{"compound": "thermal ALD of Al3Ta on Al-terminated Al3Ta(110) from Ta((CH3)3CN)(N(CH3)2)3, then AlI3, then H2", "system": "doses: 10 Pa for 2 s then 100 Pa for 10 s then 100 Pa for 10 s, with 5 s purges", "method": "a mean-field microkinetic model on optB88-vdW//rev-vdW-DF2 (worse than guessing on published processes)", "remark": "this model missed its lab check; growth from the precursor alone may be false; the model has no sink for the precursor's carbon, so any that stays limits growth; some by-products' volatility is assumed; saturation is unsure, as dense layers rebuild the surface; unlimited, CVD-like growth from an endless supply of gas, off the film's composition, with solid TaC favoured; the precursor alone deposits more if its residues can form a compound; not yet steady", "net Al gain per ALD cycle at a substrate temperature of 400 °C [atoms/nm²]": 0.00, "net Ta gain per ALD cycle at a substrate temperature of 400 °C [atoms/nm²]": 0.42}
{"compound": "thermal ALD of Al3Ti on Al-terminated Al3Ti(110) from TiF4, then Al(N(CH3)2)3, then H2", "system": "doses: 10 Pa for 2 s then 100 Pa for 10 s then 100 Pa for 10 s, with 5 s purges", "method": "a mean-field microkinetic model on RPBE//rev-vdW-DF2 (worse than guessing on published processes)", "remark": "this model missed its lab check; saturation is unsure, as dense layers rebuild the surface; etching; that may be false, as this functional puts deposition too far uphill; the amount may depend on the film's assumed reach; etching may be this functional's error", "net Al gain per ALD cycle at a substrate temperature of 400 °C [atoms/nm²]": -11, "net Ti gain per ALD cycle at a substrate temperature of 400 °C [atoms/nm²]": -3.7}
{"compound": "RhAl deposition on RhAl(110) (Al/Rh termination) by two-step thermal ALD with RhCl3 dosed before AlH3(N(CH3)3)", "system": "doses: 10 Pa for 2 s then 100 Pa for 10 s, with 5 s purges", "method": "a mean-field microkinetic model on RPBE//rev-vdW-DF2 (worse than guessing on published processes)", "remark": "this model missed its lab check; growth from the precursor alone may be false; saturation is unsure, as dense layers rebuild the surface; unlimited, CVD-like growth from an endless supply of gas, off the film's composition; the amount may depend on the film's assumed reach; the co-reactant alone keeps depositing its own metal", "net Al gain per ALD cycle at a substrate temperature of 200 °C [atoms/nm²]": 19000, "net Rh gain per ALD cycle at a substrate temperature of 200 °C [atoms/nm²]": 52}
{"compound": "thermal ALD of NiAl on Al/Ni-terminated NiAl(110) from Ni(iPr-dad)2, then Al(CH3)3", "system": "doses: 10 Pa for 2 s then 100 Pa for 10 s, with 5 s purges, iPr-dad: 1,4-diisopropyl-1,4-diazabutadiene", "method": "a mean-field microkinetic model on optB88-vdW//rev-vdW-DF2 (worse than guessing on published processes)", "remark": "this model missed its lab check; the model has no sink for the precursor's carbon, so any that stays limits growth; no growth of NiAl, with solid AlN favoured; that may be false, as this functional puts deposition too far uphill; not yet steady", "net Al gain per ALD cycle at a substrate temperature of 200 °C [atoms/nm²]": 0.00, "net Ni gain per ALD cycle at a substrate temperature of 200 °C [atoms/nm²]": 0.00}